r2SCAN run on Zr19Te20 (space group P6_3/mmc), (0001) face finished: work function Φ = 4.82 eV
r2SCAN run on Hf4Ge2N3 (space group P-3m1), (0001) face finished: work function Φ = 5.40 eV
r2SCAN run on Ti2VN3 (space group Immm), (001) face finished: work function Φ = 2.85 eV
r2SCAN run on TiSi2 (space group I4_1/amd), (106) face finished: work function Φ = 4.53 eV; vs measured: TiSi2 (Fddd): work function 3.95 eV
r2SCAN run on V3Cu4 (space group I4/mmm), (001) face finished: work function Φ = 3.82 eV
r2SCAN+rVV10 run on half-Heusler TaFeSb (space group F-43m), (110) face, NM calculation finished: work function Φ = 4.26 eV
r2SCAN run on HfAs2 (space group Pnma), (210) surface finished: work function Φ = 4.60 eV
r2SCAN+rVV10 run on B2 FeCo (space group Pm-3m), (211) face finished: work function Φ = 4.29 eV
r2SCAN run on RhIrSb (space group Pnma), (103) face finished: work function Φ = 4.72 eV
r2SCAN run on Zr3Nb2Ga3C (space group P63/mcm), (11-22) surface finished: work function Φ = 3.71 eV
r2SCAN run on TiGaAl2 (space group I4/mmm), (110) face finished: work function Φ = 4.17 eV
r2SCAN run on Li4RhH5 (space group I4/m), (001) face finished: work function Φ = 2.93 eV
r2SCAN run on Ni16TlAl10P2 (space group P4/mmm), (001) face, NM calculation finished: work function Φ = 3.96 eV
r2SCAN run on Sc2WAl3 (space group P4/mmm), (110) face finished: work function Φ = 4.16 eV
r2SCAN+rVV10 run on Nb4C3Sb2 (space group P-3m1), (0001) face finished: work function Φ = 4.49 eV
r2SCAN run on Sr2FeWO6 (space group P21/c), (112) surface finished: work function Φ = 3.64 eV
r2SCAN run on Mg2Zn (space group Ibam), (112) face finished: work function Φ = 3.82 eV
r2SCAN run on MgHf3B8 (space group P6/mmm), (20-21) surface finished: work function Φ = 4.21 eV
r2SCAN run on KIr3O6 (space group P6_3/m), (0001) face finished: work function Φ = 2.17 eV
r2SCAN run on YNbN2 (space group P6_3/mmc), (0001) face finished: work function Φ = 3.45 eV
r2SCAN+D4 run on LaBiSe3 (space group P2_1/m), (113) face finished: work function Φ = 3.87 eV
r2SCAN run on IrPd8Au3Sb12 (space group P-31m), (11-20) surface finished: work function Φ = 4.63 eV
r2SCAN run on Pt3Ga2GeSi3 (space group Pcca), (101) face finished: work function Φ = 4.62 eV
r2SCAN run on MgZn2-type ZrOs2, (10-12) face finished: work function Φ = 4.09 eV